{"compound": "ZrSi2", "space_group": "Fddd", "system": "under biaxial strain of +3% in the (001) plane", "method": "PBEsol", "unit-cell parameter a [Å]": 5.215, "length of lattice vector b [Å]": 8.846, "length of lattice vector c [Å]": 8.850, "density [g/cm³]": 4.796, "average nearest-neighbor distance ⟨d_NN⟩ [Å]": 2.649, "shortest Zr nearest-neighbour distance [Å]": 2.702, "observed": "unstrained ZrSi2 (orthorhombic, Cmcm): density 4.88 g/cm³ (theoretical density)"}
{"compound": "MnCo3", "space_group": "R-3m", "system": "-1.5% biaxial strain in the (0001) plane", "method": "r2SCAN", "computed band gap E_g [eV]": 0.00}
{"compound": "proustite Ag3AsS3", "system": "under biaxial strain of -1.2% in the (0001) plane", "method": "r2SCAN", "remark": "doubtful", "effective mass of electrons [m_e]": 0.48}
{"compound": "ZrNbCSi", "space_group": "R3m", "system": "keeping the TiNbCSi lattice", "method": "PBE", "average nearest-neighbor distance ⟨d_NN⟩ [Å]": 2.296, "mean bond length between the Zr site and its 3 nearest neighbours [Å]": 2.221}